Simulation summary

## Ti2CoN2 (I4/mmm), on the lattice of Hf2CoN2
r²SCAN results
electronic density of states near the Fermi level (within about 0.2 eV): 0.394 states/eV per atom
DOS spin polarization near EF: 16.01 %

## cubic Cu₄RuNb (F-43m)
PET-OMat-S (machine-learned potential) results
remark: without LO-TO splitting
maximum zone-center phonon frequency (no LO-TO splitting): 379 cm-1